Computed values

r2SCAN ΔSCF on r2SCAN+rVV10 geometries run on α-cristobalite SiO2(101) with 4.9 single silanols per nm², C atom (in C9H23HfN2O; bonded to H, O and 2 C) of the adsorbed product of the step O-Hf(NEtMe)3* + iPrOH → O-Hf(NEtMe)2(OiPr)* + HNEtMe (earlier: Hf(NEtMe)4 binds at O-H and loses NEtMe as HNEtMe), coverage 0.61 per nm² (remark: not checked against measurements; the product may have lower forms) finished: core-level C 1s binding-energy shift (relative to C bonded to H, O and 2 C in gaseous iPrOH) = -0.51 eV, initial-state part of the C 1s shift (relative to C bonded to H, O and 2 C in gaseous iPrOH) = 0.51 eV, final-state (screening) part of the C 1s shift (relative to C bonded to H, O and 2 C in gaseous iPrOH) = -1.02 eV
r2SCAN+rVV10 run on cation–anion co-doped tetragonal ZrO2 (P42/nmc) with Al on 6.25% of cation sites and F on 3.12% of anion sites, 0 GPa, Zr30Al2O62F2 quasirandom supercell, single configuration finished: Q_Bader(Al), mean = 2.60 e, Q_Bader(Zr), mean = 2.69 e, Q_Bader(O), mean = -1.36 e, Q_Bader(F), mean = -0.84 e
B3LYP-D4/C-PCM run on intermediate in the aqueous cleavage of the Si-O bond of Si(OH)3-OSn(OH)3 (a cluster model of a silicate of Sn) by water, 3 further explicit waters, in pure water, associative path; at this point: adduct finished: internuclear distance of the scissile Si–O bond to the leaving group = 1.871 Å
HSE06 run on single water molecule incorporated molecularly or as two hydroxyl groups in amorphous InGaZnO4 with a low density of 5.53 g cm⁻³, at a site beside a void where it rests at charge 0 as two hydroxyls, with O bonded to Ga at 1.87 Å, Zn at 1.94 Å, and O bonded to Zn at 2.02 Å, Zn at 2.02 Å, In at 2.42 Å (remark: a learned potential made the glass; not checked against measurements, and a related check on crystals missed; one site in one model) finished: energy change on splitting the molecule into two hydroxyl groups = -0.01 eV